Calculated properties

Q: What does HSE06 give for tetragonal Al5As4P (I-4)?
A: The mean atomic volume is 22.3 Å³/atom.

Q: What does PBEsol give for orthorhombic Ni3Sr2(100) (Immm) (thickness t = 6.3 Å)?
A: The work function Φ is 2.84 eV.